Within DFT (r2SCAN), Hf3Sn on an a-HfO2 substrate (remark: a learned potential made the glass) is found to have a separated-electrode WF of 3.63 eV and an unrelaxed work of separation of 3.06 J/m².
Within DFT (r2SCAN), Tc3Ru on an a-Al2O3 substrate (remark: a learned potential made the glass) is found to have a separated-electrode WF of 4.25 eV and an unrelaxed work of separation of 1.90 J/m².
Within DFT (r2SCAN), Au3Zr on amorphous ZrO2 (remark: a learned potential made the glass) is found to have a separated-electrode WF of 3.92 eV and an unrelaxed work of separation of 2.02 J/m².
Within DFT (r2SCAN), Tl3Hf on an a-Al2O3 substrate (remark: a learned potential made the glass) is found to have a separated-electrode WF of 3.65 eV and an unrelaxed work of separation of 0.589 J/m².
Within DFT (r2SCAN), Ca3Cr on an a-HfO2 substrate (remark: a learned potential made the glass) is found to have a separated-electrode WF of 2.91 eV.
LaTl on an a-Al2O3 substrate was studied in DFT (r2SCAN) (remark: a learned potential made the glass), where its separated-electrode WF equals 2.65 eV and its unrelaxed work of separation equals 2.22 J/m².
Os3Sn on an a-ZrO2 substrate was studied in DFT (r2SCAN) (remark: a learned potential made the glass), where its separated-electrode WF equals 4.55 eV and its unrelaxed work of separation equals 0.520 J/m².
Within DFT (r2SCAN), W3Os on amorphous ZrO2 (remark: a learned potential made the glass) is found to have a separated-electrode WF of 4.45 eV and an unrelaxed work of separation of 3.23 J/m².
MnTi on amorphous Al2O3 was studied in DFT (r2SCAN) (remark: a learned potential made the glass), where its separated-electrode WF equals 3.41 eV and its unrelaxed work of separation equals 3.14 J/m².
AlCu on amorphous ZrO2 was studied in DFT (r2SCAN) (remark: a learned potential made the glass), where its separated-electrode WF equals 4.22 eV and its unrelaxed work of separation equals 1.82 J/m².
Within DFT (r2SCAN), Hf3V on an a-ZrO2 substrate (remark: a learned potential made the glass) is found to have a separated-electrode WF of 3.59 eV and an unrelaxed work of separation of 4.67 J/m².
Within DFT (r2SCAN), Mg3La on an a-ZrO2 substrate (remark: a learned potential made the glass) is found to have a separated-electrode WF of 3.13 eV.